Simulation summary

| formula | space group | theory | result |
|---|---|---|---|
| CsAuO2 | Cmcm, orthorhombic | HSE06 | total magnetic moment per atom 0.0 Bohr magnetons per atom |
| BaFe2O4 | Ama2, orthorhombic | r2SCAN+U | calculated direct band gap 3.60 eV |